singly positively charged ClV defect in cubic SiC with ¹³C and ²⁹Si abundances of 0.8% and 0.5%, respectively, at a strain of (0%, 0%, +1%) by VASP (PBE) and PyCCE → number of nuclear spins usable as memories per center 0.136, Ramsey coherence time T2* 6.48 µs
NV in diamond (charge state −1, cap: Ge, strain: (+2, +1, 0)%, ¹³C abundance: 0.57%) by r²SCAN hyperfine tensors → number of nuclear spins usable as memories per center 0.237